compound, symmetry, case, method, remark, net magnetic moment [μB/atom]
Mg6Co2Ag, P-3m1, -, optB86b-vdW, -, 0.1
Mn2Ge, P63/mmc, spins ferromagnetic, PBEsol, -, 1.3
NbMnPd6, P4/mmm, pressure: 10 GPa, AM05, -, 0.6
FeMn3Pd3, Cm, -, HSE06, not the ground state, 2.4
NpF3, P63/m, -, OFR2, -, 1.0
Mg2Mn2S3Te, Cm, spins 120° spiral, PBEsol, -, 0.0
Ti2CoMg, F-43m, -, LDA, -, 0.0
Ba3SrRh2O8, P-3m1, -, PBEsol, -, 0.1